{"formula": "CuAgK4SiF12", "sg": "#109", "xc": "r2SCAN+U+rVV10", "average volume per atom [Å³ per atom]": 15.0}